Calculations on Fr₂Cu₂VTe₄ [C222] with r²SCAN+rVV10 yield a mean Bader charge (Fr) of 0.76 e, a mean Bader charge (Cu) of 0.20 e, a mean Bader charge (V) of 1.16 e and a mean Bader charge (Te) of -0.77 e. Calculations on EuZrP₂ [R3̄m] with r2SCAN yield a mean Bader charge (Eu) of 1.42 e, a mean Bader charge (Zr) of 1.88 e and a mean Bader charge (P) of -1.65 e. Calculations on Rb₂UTe₃O₁₂ [R3̄m] with r2SCAN yield a mean Bader charge (Rb) of 0.92 e, a mean Bader charge (U) of 2.84 e, a mean Bader charge (Te) of 3.33 e and a mean Bader charge (O) of -1.22 e. With r2SCAN, we obtain for TiPd4Au [Cmme] a mean Bader charge (Ti) of 1.60 e, a mean Bader charge (Pd) of -0.27 e and a mean Bader charge (Au) of -0.51 e. Calculations on Y₂AlSn₂ [P4/mbm] with r2SCAN yield a mean Bader charge (Y) of 1.51 e, a mean Bader charge (Al) of 0.24 e and a mean Bader charge (Sn) of -1.63 e. With r²SCAN+rVV10, we obtain for C₁₄H₂₀Cl₂N₂Na₂O₇S₂ [C2] a mean Bader charge (Na) of 0.90 e, a mean Bader charge (C) of -0.05 e, a mean Bader charge (O) of -1.34 e, a mean Bader charge (N) of -1.16 e, a mean Bader charge (H) of 0.22 e and a mean Bader charge (S) of 3.15 e. Calculations on CaLaGaAl [F4̄3m] with r2SCAN yield a mean Bader charge (Ca) of 1.30 e, a mean Bader charge (La) of 1.15 e, a mean Bader charge (Ga) of -1.24 e and a mean Bader charge (Al) of -1.21 e. Calculations on CsCuAm₂Se₄ [Cmcm] with r²SCAN+rVV10 yield a mean Bader charge (Cs) of 0.77 e, a mean Bader charge (Cu) of 0.40 e, a mean Bader charge (Am) of 1.59 e and a mean Bader charge (Se) of -1.09 e. With r2SCAN, we obtain for NaCr2CmO8 [I-4m2] a mean Bader charge (Na) of 0.91 e, a mean Bader charge (Cr) of 2.20 e, a mean Bader charge (Cm) of 2.26 e and a mean Bader charge (O) of -0.95 e. With r2SCAN, we obtain for Ni2Ge [P21/m] a mean Bader charge (Ni) of -0.05 e and a mean Bader charge (Ge) of 0.11 e. Calculations on Cu₁₅Zn₄Si [P4/mmm] with r2SCAN yield a mean Bader charge (Cu) of -0.06 e, a mean Bader charge (Zn) of 0.23 e and a mean Bader charge (Si) of 0.04 e. Calculations on Ni2PtAl [P4/mmm] with r2SCAN yield a mean Bader charge (Ni) of -0.19 e, a mean Bader charge (Pt) of -1.71 e and a mean Bader charge (Al) of 2.09 e. Calculations on silver vanadium trioxide [P2₁/m] with r2SCAN yield a mean Bader charge (Ag) of 0.82 e, a mean Bader charge (V) of 2.27 e and a mean Bader charge (O) of -1.03 e. With r2SCAN, we obtain for PrV2Al20 [Fd-3m] a mean Bader charge (Pr) of 1.15 e, a mean Bader charge (V) of -0.33 e and a mean Bader charge (Al) of -0.02 e. Calculations on CaLaAuSe₃ [P2₁/m] with r²SCAN+rVV10 yield a mean Bader charge (Ca) of 1.52 e, a mean Bader charge (La) of 1.81 e, a mean Bader charge (Au) of -0.17 e and a mean Bader charge (Se) of -1.05 e. Calculations on Tl₂TiF₆ [P3̄m1] with r2SCAN yield a mean Bader charge (Tl) of 0.92 e, a mean Bader charge (Ti) of 2.53 e and a mean Bader charge (F) of -0.73 e. Calculations on C₁₀H₁₀HgI₂N₄ [P1̄] with r²SCAN+rVV10 yield a mean Bader charge (Hg) of 0.62 e, a mean Bader charge (C) of 0.29 e, a mean Bader charge (N) of -0.93 e, a mean Bader charge (H) of 0.09 e and a mean Bader charge (I) of -0.37 e. With r2SCAN, we obtain for ZrNi4Ga2Al [R-3m] a mean Bader charge (Zr) of 1.63 e, a mean Bader charge (Ni) of -0.94 e, a mean Bader charge (Ga) of 0.11 e and a mean Bader charge (Al) of 1.89 e. Calculations on ordered Cs₀.₅Na₀.₅MgSb [P4mm] with r²SCAN+rVV10 yield a mean Bader charge (Cs) of 0.70 e, a mean Bader charge (Na) of 0.83 e, a mean Bader charge (Mg) of 1.54 e and a mean Bader charge (Sb) of -2.30 e. With r²SCAN+rVV10, we obtain for C₁₀H₁₄N₂O₅ [P1] a mean Bader charge (C) of 0.62 e, a mean Bader charge (H) of 0.17 e, a mean Bader charge (O) of -1.19 e and a mean Bader charge (N) of -1.32 e. Calculations on MgTiRuIr [F4̄3m] with r2SCAN yield a mean Bader charge (Mg) of 1.60 e, a mean Bader charge (Ti) of 1.53 e, a mean Bader charge (Ru) of -1.15 e and a mean Bader charge (Ir) of -1.98 e. With r2SCAN, we obtain for ScHf₂Ir₄Zn [R3̄m] a mean Bader charge (Sc) of 1.65 e, a mean Bader charge (Hf) of 1.83 e, a mean Bader charge (Ir) of -1.44 e and a mean Bader charge (Zn) of 0.46 e. With r2SCAN, we obtain for CuMg₄Al₉Si₉O₃₆ [P2] a mean Bader charge (Cu) of 0.74 e, a mean Bader charge (Mg) of 1.78 e, a mean Bader charge (Al) of 2.58 e, a mean Bader charge (Si) of 3.35 e and a mean Bader charge (O) of -1.70 e. Calculations on BaAl₄S₇ [Pmn2₁] with r2SCAN yield a mean Bader charge (Ba) of 1.62 e, a mean Bader charge (Al) of 2.35 e and a mean Bader charge (S) of -1.57 e. With r2SCAN, we obtain for WH [P63/mmc] a mean Bader charge (W) of 0.46 e and a mean Bader charge (H) of -0.46 e. Calculations on MnZn₆ [Fm3̄m] with r2SCAN yield a mean Bader charge (Mn) of 0.30 e and a mean Bader charge (Zn) of -0.05 e. Calculations on La₄MgNi₂ [Cc] with r2SCAN yield a mean Bader charge (La) of 0.84 e, a mean Bader charge (Mg) of 0.16 e and a mean Bader charge (Ni) of -1.76 e. With r2SCAN, we obtain for V₂AsN [P6₃/mmc] a mean Bader charge (V) of 1.35 e, a mean Bader charge (As) of -0.96 e and a mean Bader charge (N) of -1.74 e. Calculations on Ca₂Mg₃ [P4/mmm] with r2SCAN yield a mean Bader charge (Ca) of 1.20 e and a mean Bader charge (Mg) of -0.80 e. Calculations on In12Ga3Sn [Pmmm] with r2SCAN yield a mean Bader charge (In) of 0.05 e, a mean Bader charge (Ga) of -0.14 e and a mean Bader charge (Sn) of -0.16 e. With r²SCAN+rVV10, we obtain for tungsten(VI) oxytetrachloride [I4] a mean Bader charge (W) of 2.71 e, a mean Bader charge (O) of -0.97 e and a mean Bader charge (Cl) of -0.43 e. With r2SCAN, we obtain for Ni₄Pd₃Pt₂ [C2/m] a mean Bader charge (Ni) of 0.37 e, a mean Bader charge (Pd) of -0.15 e and a mean Bader charge (Pt) of -0.52 e.